## Sc3InN4 (C2/m), -0.5% biaxial strain in the (001) plane
LDA results
mean electron mass: 0.46 electron masses

## Cd3Zn3SSe5 (P3m1, trigonal)
PBEsol results
mean electron mass: 0.07 electron masses

## K4Cl3Br (Pmmm)
LDA results
mean electron mass: 0.35 electron masses

## BaCd2P2 (P-3m1, trigonal), (0001) plane strained biaxially by +1.6%, remaining dimensions unchanged
PBE results
remark: doubtful
mean electron mass: 0.14 electron masses

## cubic perovskite barium titanate, (001) plane strained biaxially by -0.8%
LDA results
mean electron mass: 0.53 electron masses
measured: BaTiO3 (P4mm): electron mass 6.5 m_e (n-type)

## cotunnite-type strontium hydride, (001) plane strained biaxially by -3.6%
WC results
mean electron mass: 0.53 electron masses

## Al12As9SbP2 (Pm, monoclinic)
PBEsol results
remark: doubtful
mean electron mass: 0.32 electron masses

## GeSn2N4 (P2_1/m, monoclinic), uniaxial strain ε = +2% along [001]
AM05 results
remark: doubtful: the gap is so narrow that the bands may be inverted
mean electron mass: 0.11 electron masses

## SrSnS2 (P21/c)
r2SCAN+D3(BJ)-ATM results
mean electron mass: 0.38 electron masses

## SrCaSb4O12 (P-31m)
PBEsol results
mean electron mass: 0.40 electron masses

## In2Al5AsSb4P2 (Cm, monoclinic), +1% axial strain along [100] at fixed cross-section
PBEsol results
mean electron mass: 0.09 electron masses

## BeCd2ZnSe4 (Pm, monoclinic), (100) plane strained biaxially by +1.5%
revPBE results
mean electron mass: 0.11 electron masses